Calculated properties

r2SCAN+D3(BJ) run on CsH2N in #8, +2% biaxial strain in the (100) plane finished: calculated bandgap = 2.52 eV